DFT results

According to DFT-HSE06, a Ge-for-Mg substitution in alpha-trimagnesium dinitride (1 out of 24) has a substitution energy E_sub of 3.40 eV. At the DFT-PBEsol level, a (0001) slab of hexagonal quicksilver (space group P6₃/mmc) (d_slab = 13.3 Å) shows an average nearest-neighbor distance ⟨d_NN⟩ of 3.185 Å, a distance between the top and bottom atomic planes of the slab of 10.74 Å and a minimum atomic pair distance r_min of 3.185 Å. According to HISS, a neutral Na vacancy defect in trigonal Cs₂NaMnH₆ (space group P3̄m1) (cell size N_atoms = 60) has a M_tot per cell of 13 Bohr magnetons and a maximum local spin moment of 2.388 Bohr magnetons. According to optB88-vdW, the (010) surface of VNbO4 (space group Cmm2) (10.0 Å film) has a near-Fermi-level density of states (DOS, window half-width ≈ 0.2 eV) of 0.435 states/eV per atom, a spin polarization near E_F of 91.10 % and a maximum local spin moment of 1.580 Bohr magnetons.